r2SCAN+rVV10 gives polar orthorhombic (Pca21) HfO2 with Sr on 3.12% of the cation sites and compensating vacancies on 1.56% of the O sites ((001) film at +3% biaxial strain, one quasi-random Hf31SrO63 cell) an effective CN of Sr of 6.4, an average bond length l_av of Sr of 2.471 angstrom, an effective CN of Hf of 6.3, an average bond length l_av of Hf of 2.137 angstrom, an effective CN of O of 3.2 and an average bond length l_av of O of 2.141 angstrom.